| Crystal | Symmetry | System | Theory | Remark | Result |
|---|---|---|---|---|---|
| TiIr2 | Cmmm | (100) surface, 7.7 Å film | LDA | doubtful: it includes the strain energy of another functional's geometry | surface energy 3.44 J/m2 |
| (10-10) Ca2 Rh1 Zn3 surface | P6_3/mmc | t_film = 4.6 Å | HSE06 | - | calculated band gap 0.00 eV |
| (11-20) Al2 C2 Mn1 Mo3 surface | P3m1 | t_film = 7.4 Å | PBEsol | - | density of states within about 0.2 eV of the Fermi level 0.667 states/eV per atom; spin polarisation near the Fermi level -11.55 %; largest spin moment on one atom 2.377 μB |
| Ba2 Cu1 O8 P2 | C2/m | - | r2SCAN | not the ground state | magnetic moment 0.08 μB/atom |
| Cu4In4TeSe3S4 | P1 | - | PET-OMat-S+D3(BJ) (machine-learned potential) | - | transverse speed of sound in a polycrystal 1.970 km/s; elastic Debye temperature 231.4 K |
| (10-10) Al1 Au1 Hf1 Ni1 surface | P-3m1 | t_film = 7.3 Å | PBEsol | - | work function 4.20 eV |
| Bi3 In3 Se8 | R-3m | - | r2SCAN+SOC | - | density of states within about 0.4 eV of the Fermi level 0.299 states/eV per atom |
| La1 O6 Y3 | R3 | lutetium incorporated on the lanthanum sublattice (Lu_La), 1 of 4 replaced | HSE06 | - | calculated widest gap near the Fermi level 5.731 eV; calculated gap between filled and empty levels 5.731 eV |
| In1 N7 Sc5 Y1 | Cm | neutral scandium-site vacancy (V_Sc) (site 4 of 5), 28-atom supercell | r2SCAN | doubtful: the moment doesn't fit the electron count, so bands are partly filled on this k-mesh | net spin moment of the cell 2.144 μB; largest spin moment on one atom 0.445 μB |
| (10-10) P1 Pd6 Sb2 surface | P-62m | t_film = 6.0 Å | HSE06 | - | calculated band gap 0.00 eV |
| Fe9Ge | C2/m | (010) surface, 7.9 Å film | r2SCAN | - | mean distance to the nearest neighbour 2.436 Å; distance between the film's outermost nuclei 6.389 Å; shortest distance between two atoms 2.401 Å |
| (0 1 0) In1 Sb1 Te4 surface | C2/m | t_film = 8.6 Å | PBEsol | - | mean distance to the nearest neighbour 2.846 Å; distance between the film's outermost nuclei 7.662 Å; shortest distance between two atoms 2.792 Å |
| disodium tetraselenide (NaSe2) | I-42d | sulfur incorporated on the selenium sublattice (S_Se) (4-fold site), 1 of 32 replaced | HSE06 | - | calculated widest gap near the Fermi level 2.120 eV; calculated gap between filled and empty levels 2.120 eV |
| Fe5Ir4 | I4/mmm | - | PBEsol | not the ground state | elastic constant C13 166.7 GPa; elastic constant C33 325.4 GPa; elastic constant C44 201.2 GPa; largest spin moment on one atom 1.958 μB; Poisson's ratio (Hill average) 0.237; longitudinal speed of sound in a polycrystal 5.292 km/s |
| Bi1 Sb1 Se1 Te2 | R-3m | 2D form, 3 layers thick | HISS+SOC | - | calculated smallest direct gap 0.160 eV |
| O1 Pb2 Ti6 | P-3m1 | germanium incorporated on the lead sublattice (Ge_Pb), 1 of 6 replaced | PBEsol | - | density of states within about 0.4 eV of the Fermi level 1.009 states/eV per atom |
| Au1 Sr2 Zn3 | Fmmm | cadmium incorporated on the zinc sublattice (Cd_Zn) (site 2 of 2), 1 of 18 replaced | BEEF-vdW | - | density of states within about 0.4 eV of the Fermi level 0.625 states/eV per atom |
| Al2 Ta1 Zn1 | P4/mmm | neutral tantalum-site vacancy (V_Ta), 32-atom supercell | r2SCAN+SOC | - | density of states within about 0.4 eV of the Fermi level 0.286 states/eV per atom |
| (1 1 0) Al1 Ti2 W1 surface | Fm-3m | t_film = 6.7 Å | HSE12 | - | work function 4.68 eV |
| alpha′-Ag3In | Pm-3m | arsenic incorporated on the indium sublattice (As_In), 1 of 8 replaced | PBEsol | - | density of states within about 0.4 eV of the Fermi level 0.328 states/eV per atom |
| Ag1 Ba1 Na1 Se4 Sn1 | I-4 | - | PET-MAD-S 1.6 (machine-learned potential) | - | shear modulus (Hill average) 13.87 GPa; Young's modulus (Hill average) 36.40 GPa; elastic constant C11 59.35 GPa; elastic constant C12 28.04 GPa; elastic constant C13 21.79 GPa; elastic constant C33 38.85 GPa |
| (0001) Ac1 At3 surface | P6_3/m | t_film = 7.4 Å | SCAN+rVV10 | - | ionization potential 5.84 eV |
| Ag3 Al2 Ba3 Cd1 Ge6 | F222 | - | LDA | - | density of states within about 0.4 eV of the Fermi level 0.298 states/eV per atom |
| rock-salt cadmium monosulfide | - | antimony incorporated on the cadmium sublattice (Sb_Cd), with 12.5% antimony | r2SCAN | - | lattice constant a 5.497 Å; mean distance from the doped site to its 6 nearest neighbours 2.757 Å; change in volume per atom 2.426 % |
| Ba9 Ge4 O1 | C2/m | neutral germanium self-interstitial (Ge_i), 28-atom cell, μ_i = μ_i(pure element) | r2SCAN | - | formation energy -0.11 eV |
| Bi3 In1 S6 | P2_1/m | - | HSE06 | - | calculated band gap 1.34 eV |
| (1 1 0) Cu1 Sb2 Sn1 surface | I-42d | t_film = 6.5 Å | PET-OMAD-S (machine-learned potential) | - | surface energy 0.55 J/m2 |
| Na2MnSnSe4 | I-4 | - | PBEsol+U | - | largest spin moment on one atom 4.459 μB |
| Mo3B2 | P4/mbm | Y substituting for Mo (12-fold site), 4.17% Y | r2SCAN+SOC | - | density of states within about 0.4 eV of the Fermi level 0.486 states/eV per atom |
| MgIrP | P21/c | Rh substituting for Ir, 1 in 8 | PET-OMat-S (machine-learned potential) | - | substitution energy -0.34 eV |
| As4 Cd2 Si1 Sn1 | I-4 | tantalum incorporated on the tin sublattice (Ta_Sn), 1 of 4 replaced | B3LYP | - | calculated gap between filled and empty levels 0.831 eV; net spin moment of the cell 0.996 μB; largest spin moment on one atom 0.616 μB |
| Ag1 F6 Sn1 | P-1 | neutral silver-site vacancy (V_Ag), 32-atom cell, μ_i = μ_i(pure element) | r2SCAN | - | formation energy 4.26 eV |